Computed values

GW (G0W0 from PBEsol) run on layered α-lithium metaaluminate finished: theoretical E_g = 9.29 eV